DFT results

We ran DFT (PBEsol) on trigonal Mn<sub>2</sub>Co<sub>3</sub>Si (P-3m1, No. 164) and found that its energy of formation is -0.3 eV per atom.

When rhombohedral Ca<sub>2</sub>LaAg<sub>2</sub>In<sub>7</sub> (R-3m, No. 166) is calculated with r²SCAN-L (remark: doubtful: it includes the strain energy of another functional's geometry), the energy of formation is -0.3 eV per atom.

When rhombohedral HgBe<sub>4</sub>Se<sub>2</sub>Te<sub>3</sub> (R3m, No. 160) is calculated with MACE-MPA-0+D3(BJ) (machine-learned potential), the shear modulus (Hill average) is 21.81 GPa, the Young's modulus (Hill average) is 58.55 GPa, the elastic constant C11 is 89.56 GPa, the elastic constant C12 is 37.36 GPa, the elastic constant C13 is 47.51 GPa and the elastic constant C33 is 125.2 GPa.

When monoclinic Hf<sub>2</sub>TiPd<sub>2</sub>Ni<sub>2</sub>Bi<sub>4</sub> (Pm, No. 6) (P = 8 GPa) is calculated with DFT (PBEsol), the density of states within about 0.4 eV of the Fermi level is 0.569 states/eV per atom.

When triclinic In<sub>2</sub>AlGaSe<sub>4</sub> (P1, No. 1) (biaxially strained by +1.6% in the (010) plane) is calculated with DFT (PBEsol), the theoretical smallest direct gap is 0.916 eV.

We ran DFT (PBEsol) on D019 MoCo<sub>3</sub> (P6<sub>3</sub>/mmc, No. 194) (-3% strain applied along the [1-100] axis) and found that its mean transverse strain is 0.855 %.

When ferroelectric orthorhombic zirconia (biaxially strained by +1.5% in the (010) plane) is calculated with PET-MAD-S 1.6 (machine-learned potential), the energy relative to the unstrained cell is 5.529 meV/atom and the mean in-plane stress, positive in tension is 4.980 GPa.

When tetragonal Zr<sub>2</sub>Pd<sub>2</sub>InP (I-42d, No. 122) (biaxially strained by +2.25% in the (100) plane) is calculated with r2SCAN meta-GGA, the volume is 20 Å³ per atom.

Experimentally, unstrained ZnTe (F-43m) has a band gap of 2.3 eV (300 K). When ZnTe (F-43m) (+2.25% shear strain between [110] and [001]) is calculated with DFT (PBEsol), the theoretical band gap is 1.2 eV.

We ran AM05 on tetragonal Sr<sub>2</sub>AuPd<sub>3</sub>Ga<sub>4</sub> (P-4m2, No. 115) (remark: doubtful: it includes the strain energy of another functional's geometry) and found that its energy of formation is -0.7 eV per atom.

When rhombohedral ScTlS<sub>2</sub> (R-3m, No. 166) is calculated with DFT (PBEsol), the energy of formation is -1.4 eV per atom.

When monoclinic FrNa<sub>2</sub>LiCu<sub>2</sub>P<sub>2</sub> (C2/m, No. 12) (P = 4 GPa) is calculated with DFT (PBEsol), the median energy of the optical transitions is 2.672 eV.

When cubic RbPbRhF<sub>6</sub> (F-43m, No. 216) (P = 4 GPa) is calculated with WC, the mean electron mass is 0.73 electron masses.

When Ba2Ca2Zn2AsPBi2 (Cm) is calculated with r2SCAN meta-GGA, the density is 5.679 g/cm³, the mean distance to the nearest neighbour is 2.868 Å, the lattice constant a is 18.31 Å, the lattice constant b is 4.490 Å, the lattice constant c is 7.181 Å and the β of the conventional cell is 90.21 °.

We ran r2SCAN meta-GGA on TiPt2Al (P4/mmm) (-3% biaxial strain in the (001) plane, other dimensions held) and found that its lowest optical phonon at the zone centre (negative if imaginary) is 90.01 cm⁻¹.

We ran MACE-MPA-0 (machine-learned potential) on monoclinic CoAgRu<sub>6</sub> (P2/m, No. 10) and found that its shear modulus (Hill average) is 127.9 GPa, its Young's modulus (Hill average) is 327.5 GPa, its Poisson's ratio (Hill average) is 0.281, its longitudinal speed of sound in a polycrystal is 6.054 km/s, its transverse speed of sound in a polycrystal is 3.343 km/s and its elastic Debye temperature is 459.9 K.